| compound | case | functional | result |
|---|---|---|---|
| rhombohedral perovskite GaLaO3 | uniaxially strained by -1% along [0001] | r²SCAN | lowest q = 0 optical phonon frequency ν_opt (minus sign if imaginary) 53.33 cm^-1; Tr(κ_L)/3 at 300 K 4.351 W/(m K); basal-plane (⊥ c) lattice thermal conductivity at T = 300 K 3.943 W/(m K); c-axis κ_lat at 300 K 5.167 W/(m K); average lattice thermal conductivity of the isotopically pure crystal at 300 K 4.359 W/(m K) |
| cubic OsBaO3 | at 8 GPa | r²SCAN | lowest q = 0 optical phonon frequency ν_opt (minus sign if imaginary) 137.7 cm^-1 |